DFT results

Compound & Case & Method & Remark & Result \\
\hline
SiMeCl3 adsorbed on bare anatase TiO2(101) & coverage 0.86 per nm², reacted: split into SiCH3Cl2 (on O and Ti) and Cl (on Ti), 1 Si-Cl bond opened & HSE06-D3//r2SCAN+rVV10 & not checked against measurements; other products may be lower & E$_{ads}$ for reactive adsorption from the gas phase (negative if exothermic) -1.92 eV \\
SiFCH₃* → SiCH₃* + F* step on the Si-terminated RhSi(011) slab (MnP prototype, axes b < a < c) & - & rev-vdW-DF2 & - & transition-state Si–F bond length for the bond being broken 2.31 angstrom; abs(ν$_{imag}$) at the TS, rigid slab 86 1/cm; net adsorbate charge at the transition state from Bader analysis 0.10 e; ZPVE correction to the forward barrier height -0.03 eV \\
a-Si$_{3}$N$_{4}$ (4.3 NH$_{2}$/nm², 4.3 NH/nm²) vs. a-SiO$_{2}$ (4.1 OH/nm²) & initial uptake of HfI4 with no inhibitor, p$_{precursor}$ = 10 Pa & transition-state theory on rev-vdW-DF2//r2SCAN+rVV10 (no better than guessing on published processes) & this method missed its lab check on sticking probabilities; first steps on ideal surfaces, not a film's selectivity; one patch of a glass that a learned potential made; the reference surface relaxed to a lower form; the slab has a lower form; this approach missed its lab check on selectivity; uptake on Si3N4 may be too high & decadic logarithm of the uptake rate ratio r(Si$_{3}$N$_{4}$)/r(SiO$_{2}$) at 150 °C 0.0; decadic logarithm of the uptake rate ratio r(Si$_{3}$N$_{4}$)/r(SiO$_{2}$) at 250 °C 0.0; decadic logarithm of the uptake rate ratio r(Si$_{3}$N$_{4}$)/r(SiO$_{2}$) at 350 °C 0.2 \\
Mo (110), bare & reaction HfCp(OMe)3 → Hf(OMe)3* + C5H5* (HfCp(OMe)3 = (cyclopentadienyl)trimethoxohafnium), surface cell area 1.12 nm² & RPBE//r2SCAN+rVV10 & r2SCAN+rVV10 missed its lab check on barriers; from a constrained structure, not a true saddle & transition-state energy relative to the adsorbed state 1.22 eV; transition-state level, with the zero of energy at the separated reactants 0.82 eV \\